HfO2:(Ba,Nb) in the polar Pca2₁ phase, on 3.12% and 6.25% of cation sites respectively, zero external stress, single Hf29Nb2BaO64 SQS cell, concerted ferroelectric switching via tetragonal geometry; r²SCAN+rVV10 (remark: this method missed its lab check; real films switch at far lower fields); Ec (intrinsic, max. path slope, forward) 14.2 MV/cm; intrinsic coercive field from max. dE/dP along the path, backward switching 14.1 MV/cm
polar orthorhombic (Pca21) ZrO2 with N on 1.56% of the anion sites and H on 1.56% of the anion sites, stress-free, Zr32O62NH cell, uniform polarization reversal with the polar and spacer layers swapping roles; LDA (remark: the same calculation in r2SCAN+rVV10 missed its lab check; real films switch at far lower fields); Ec (intrinsic, max. path slope, forward) 10.0 MV/cm; intrinsic coercive field from max. dE/dP along the path, backward switching 8.4 MV/cm